Within rev-vdW-DF2, an ordered monolayer of the carboxylic acid C5H10O2 (R-COOH → RCOO* + ½ H2, R = butyl) on adsorbate-free ZrN(100) (surface density 4.77 molecules per nm², 1 in each cell) (remark: this kind of calculation missed its lab check; such changes were mostly too negative) is found to have a work function shift ΔΦ on coating of 0.13 eV. An ordered monolayer of the thiol C11H24S (R-SH → RS* + ½ H2, R = undecyl) on bare Al(111) (3.63 molecules per nm², 1 per cell) was studied in optB88-vdW on rev-vdW-DF2 geometries (remark: this kind of calculation missed its lab check; such changes were mostly too negative; noisy by about 0.05 eV; a thicker slab binds a little more weakly), where its work function shift ΔΦ on coating equals -0.78 eV. Within BEEF-vdW on rev-vdW-DF2 geometries, an ordered monolayer of the carboxylic acid C12H22O2 (R-COOH → RCOO* + ½ H2, R = undec-10-enyl) on pristine Cu(100) (surface density 3.94 molecules per nm², 1 in each cell) (remark: this kind of calculation missed its lab check; such changes were mostly too negative) is found to have a work function shift ΔΦ on coating of -0.32 eV. An ordered monolayer of the thiol C10H5F17S (R-SH → RS* + H*, R = 1H,1H,2H,2H-perfluorodecyl, H* on a surface anion) on ZrO₂(001) (monoclinic, clean surface) (surface density 3.73 molecules per nm², 1 in each cell) was studied in optB88-vdW on rev-vdW-DF2 geometries (remark: this kind of calculation missed its lab check; such changes were mostly too negative; the surface may rebuild to a lower form), where its vacuum level shift ΔE_vac on coating, excluding band bending equals 0.47 eV. An ordered monolayer of the sulfonic acid C10H5F17O3S (R-SO3H → RSO3* + ½ H2, R = 1H,1H,2H,2H-perfluorodecyl) on bare Ta(110) (2.61 molecules per nm², 1 per cell) was studied in optB88-vdW on rev-vdW-DF2 geometries (remark: this kind of calculation missed its lab check; such changes were mostly too negative; noisy by about 0.05 eV), where its work function shift ΔΦ on coating equals -1.71 eV. Within BEEF-vdW on rev-vdW-DF2 geometries, an ordered monolayer of the carboxylic acid C9H18O2 (R-COOH → RCOO* + ½ H2, R = octyl) on bare Re(0001) (3.81 molecules per nm², 1 per cell) (remark: this kind of calculation missed its lab check; such changes were mostly too negative) is found to have a work function shift ΔΦ on coating of -1.54 eV. Within r²SCAN+rVV10 on rev-vdW-DF2 geometries, an ordered monolayer of the alcohol C8H18O (R-OH → RO* + ½ H2, R = octyl) on pristine Au(111) (surface density 3.92 molecules per nm², 2 in each cell) (remark: this kind of calculation missed its lab check; such changes were mostly too negative; without the herringbone reconstruction) is found to have a work function shift ΔΦ on coating of -0.64 eV. Within rev-vdW-DF2, an ordered monolayer of the sulfonic acid C6H6O3S (R-SO3H → RSO3* + H*, R = phenyl, H* on a surface anion) on bare La₂O₃(0001) in its hexagonal polymorph (surface density 3.74 molecules per nm², 2 in each cell) (remark: this kind of calculation missed its lab check; such changes were mostly too negative; includes a rearrangement of the surface) is found to have a vacuum level shift ΔE_vac on coating, excluding band bending of -1.03 eV. Within rev-vdW-DF2, an ordered monolayer of the sulfonic acid C8H18O3S (R-SO3H → RSO3* + H*, R = octyl, H* on a surface anion) on adsorbate-free RuO₂(110) (surface density 3.4 molecules per nm², 2 in each cell) (remark: this kind of calculation missed its lab check; r2SCAN+rVV10's magnetism here may be an artefact; such changes were mostly too negative; without spin, though the layer may be magnetic) is found to have a work function shift ΔΦ on coating of -0.14 eV. Within r²SCAN+rVV10 on rev-vdW-DF2 geometries, an ordered monolayer of the carboxylic acid C12H22O2 (R-COOH → RCOO* + H*, R = undec-10-enyl, H* on a surface anion) on adsorbate-free AlN(101̄0) (surface density 3.24 molecules per nm², 1 in each cell) (remark: this kind of calculation missed its lab check; such changes were mostly too negative) is found to have a vacuum level shift ΔE_vac on coating, excluding band bending of -1.27 eV. An ordered monolayer of the carboxylic acid C12H22O2 (R-COOH → RCOO* + ½ H2, R = undec-10-enyl) on pristine Pt(111) (surface density 5 molecules per nm², 1 in each cell) was studied in rev-vdW-DF2 (remark: this kind of calculation missed its lab check; such changes were mostly too negative), where its work function shift ΔΦ on coating equals -1.81 eV. Within optB88-vdW on rev-vdW-DF2 geometries, an ordered monolayer of the thiol C11H25NS (R-SH → RS* + ½ H2, R = 11-aminoundecyl) on pristine Ni(111) (surface density 4.81 molecules per nm², 1 in each cell) (remark: this kind of calculation missed its lab check; such changes were mostly too negative; noisy by about 0.05 eV) is found to have a work function shift ΔΦ on coating of -2.33 eV. An ordered monolayer of the phosphonic acid C6H2F5O3P (R-PO(OH)2 → RPO3H* + H*, R = pentafluorophenyl, H* on a surface anion) on bare α-Al2O3(0001) (3.41 molecules per nm², 2 per cell) was studied in BEEF-vdW on rev-vdW-DF2 geometries (remark: this kind of calculation missed its lab check; such changes were mostly too negative; protons moved, so the layer isn't quite the equation's product; includes a rearrangement of the surface), where its vacuum level shift ΔE_vac on coating, excluding band bending equals 1.43 eV. An ordered monolayer of the carboxylic acid C13H26O2 (R-COOH → RCOO* + ½ H2, R = dodecyl) on clean Ta-terminated θ-TaN(0001) (surface density 4.48 molecules per nm², 1 in each cell) was studied in r²SCAN+rVV10 on rev-vdW-DF2 geometries (remark: this kind of calculation missed its lab check; such changes were mostly too negative; a carboxylate has bent over, and binds through its carbon too), where its work function shift ΔΦ on coating equals -2.55 eV. Within optB88-vdW on rev-vdW-DF2 geometries, an ordered monolayer of the alkene C14H28 (C-H* + R-CH=CH2 → C-CH2CH2R*, R = dodecyl) on H-passivated diamond(111) surface, with every outermost C atom capped by one H (surface density 5.21 molecules per nm², 2 in each cell) (remark: this kind of calculation missed its lab check; such changes were mostly too negative) is found to have a vacuum level shift ΔE_vac on coating, excluding band bending of -0.43 eV. Within optB88-vdW on rev-vdW-DF2 geometries, an ordered monolayer of the alcohol C12H26O (R-OH → RO* + H*, R = dodecyl, H* on a surface anion) on bare rutile TiO₂(110) (surface density 2.61 molecules per nm², 1 in each cell) (remark: this kind of calculation missed its lab check; sensitive to the slab's thickness; such changes were mostly too negative) is found to have a vacuum level shift ΔE_vac on coating, excluding band bending of -1.28 eV. Within optB88-vdW on rev-vdW-DF2 geometries, an ordered monolayer of the thiol C4H10S (R-SH → RS* + ½ H2, R = butyl) on bare RuAl(110) (5.32 molecules per nm², 2 per cell) (remark: this kind of calculation missed its lab check; r2SCAN+rVV10's magnetism here may be an artefact; such changes were mostly too negative; noisy by about 0.05 eV) is found to have a work function shift ΔΦ on coating of -1.37 eV. Within r²SCAN+rVV10 on rev-vdW-DF2 geometries, an ordered monolayer of the silanetriol C10H7F17O3Si (O-H* + R-Si(OH)3 → O-Si(OH)2R* + H2O, R = 1H,1H,2H,2H-perfluorodecyl) on α-quartz SiO2(10-10) with 7.6 vicinal silanols per nm² (3.82 molecules per nm², 1 per cell) (remark: this kind of calculation missed its lab check; such changes were mostly too negative; the silanes aren't cross-linked) is found to have a vacuum level shift ΔE_vac on coating, excluding band bending of 2.10 eV. Within BEEF-vdW on rev-vdW-DF2 geometries, an ordered monolayer of the carboxylic acid C11H5F17O2 (R-COOH → RCOO* + H*, R = 1H,1H,2H,2H-perfluorodecyl, H* on a surface anion) on bare β-Ga2O3(010) (2.91 molecules per nm², 2 per cell) (remark: this kind of calculation missed its lab check; such changes were mostly too negative) is found to have a vacuum level shift ΔE_vac on coating, excluding band bending of 0.03 eV. Within BEEF-vdW on rev-vdW-DF2 geometries, an ordered monolayer of the phosphonic acid C12H24F3O3P (R-PO(OH)2 → RPO3H* + ½ H2, R = 12,12,12-trifluorododecyl) on pristine Ag(111) (surface density 4.63 molecules per nm², 1 in each cell) (remark: this kind of calculation missed its lab check; such changes were mostly too negative) is found to have a work function shift ΔΦ on coating of 1.00 eV. Within BEEF-vdW on rev-vdW-DF2 geometries, an ordered monolayer of the phosphonic acid C6H6F9O3P (R-PO(OH)2 → RPO3H* + ½ H2, R = 1H,1H,2H,2H-perfluorohexyl) on pristine Ru(0001) (surface density 3.17 molecules per nm², 2 in each cell) (remark: this kind of calculation missed its lab check; such changes were mostly too negative) is found to have a work function shift ΔΦ on coating of -0.26 eV. An ordered monolayer of the thiol C6H6S (R-SH → RS* + H*, R = phenyl, H* on a surface anion) on adsorbate-free GaN(101̄0) (surface density 3.04 molecules per nm², 1 in each cell) was studied in rev-vdW-DF2 (remark: this kind of calculation missed its lab check; such changes were mostly too negative), where its vacuum level shift ΔE_vac on coating, excluding band bending equals -0.28 eV. Within optB88-vdW on rev-vdW-DF2 geometries, an ordered monolayer of the phosphonic acid C12H11O3P (R-PO(OH)2 → RPO3H* + ½ H2, R = biphenyl-4-yl) on pristine Rh(111) (surface density 3.22 molecules per nm², 1 in each cell) (remark: this kind of calculation missed its lab check; such changes were mostly too negative; noisy by about 0.05 eV) is found to have a work function shift ΔΦ on coating of -1.31 eV. Within rev-vdW-DF2, an ordered monolayer of the phosphonic acid C6H7O3P (R-PO(OH)2 → RPO3H* + H*, R = phenyl, H* on a surface anion) on bare rutile GeO₂(110) (surface density 4.2 molecules per nm², 3 in each cell) (remark: this kind of calculation missed its lab check; sensitive to the slab's thickness; such changes were mostly too negative; not every molecule is bonded to the surface; protons moved, so the layer isn't quite the equation's product) is found to have a vacuum level shift ΔE_vac on coating, excluding band bending of -3.04 eV.